Calculated properties

- CaMn2NbO6 [P1]: r2SCAN meta-GGA directional harmonic mean hole mass ⟨1/mh*⟩⁻¹ 2.155 m₀, Voigt–Reuss–Hill shear modulus 56.37 GPa, Young's modulus (Voigt–Reuss–Hill average) 149.0 GPa, maximum site-projected spin moment 4.216 Bohr magnetons, isotropic Poisson ratio (VRH) 0.322, aggregate compressional wave velocity VP 6.720 km s⁻¹
- HfTi3O8 [Immm]: r2SCAN+D3(BJ)-ATM directional harmonic mean hole mass ⟨1/mh*⟩⁻¹ 2.254 m₀